dissociation of adsorbed N2H4 into 2 adsorbed NH2 on Mo(321) at a Cp precoverage of 2.4 nm⁻², lateral cell area: 1.67 nm² by optB88-vdW//rev-vdW-DF2 (remark: the same calculation in rev-vdW-DF2 missed its lab check on clean surfaces' barriers; the layer has a lower arrangement that the search missed; the clean surface's cell may differ in width) -> ΔΔE_TS (covered − clean, each vs. gas phase) 0.48 eV
N2O* → N2* + O* on Ru(0001) at an hfac precoverage of 1.3 nm⁻², 1.59 nm² cell, hfac: hexafluoroacetylacetonate by rev-vdW-DF2 (remark: this method missed its lab check on clean surfaces' barriers; the clean surface's cell may differ in width) -> ΔΔE_TS (covered − clean, each vs. gas phase) 0.12 eV